Calculated properties

## orthorhombic Y2S3 (Pnma), point defect As_S (5-fold site), 8.33% As-doped
r2SCAN+D3(BJ)-ATM results
net magnetic moment of the simulation cell (spin only): 1 Bohr magnetons
highest spin magnetic moment among all atomic sites: 0.470 Bohr magnetons

## ordered Ta1.5Nb0.5Mn, film, in (110) orientation,, approx. thickness: 9 Å, orientation: {110} (parent cubic basis)
r2SCAN results
density of states within about 0.2 eV of the Fermi energy: 0.944 states/eV per atom

## orthorhombic TaRuP (Pnma)
PBEsol results
density of states within about 0.4 eV of the Fermi energy: 0.349 states/eV per atom

## monoclinic In2Ga2P3As (Cm), (010) face, 6.0 Å thick film
PBEsol results
valence band maximum below the vacuum level: 5.5 eV